Calculated properties

| Compound | Space group | Case | Theory | Result |
|---|---|---|---|---|
| tetragonal perovskite strontium hafnate | - | N_O (6-fold site), site fraction 1/18 | PBEsol | substitution energy E_sub 5.6 eV |
| (100) marcasite-type ruthenium diantimonide surface | - | 9.0 Å thick film | revPBE | WF 4.5 eV |
| HfTaNbC3 | Imm2 | (100) surface, 9.5 Å film | r2SCAN | mean distance to the closest neighbouring atom 2.160 angstrom; slab thickness between the outermost nuclei 7.973 angstrom; minimum atomic pair distance r_min 2.072 angstrom |
| SrBiSbO6 | P312 | - | WC | formation energy per atom -1.7 eV/atom |